Simulation summary

| Formula | Space group | Theory | me* [m₀] |
|---|---|---|---|
| CsSnIBr2 perovskite | P4/mmm, tetragonal | r2SCAN+rVV10 | 0.11 |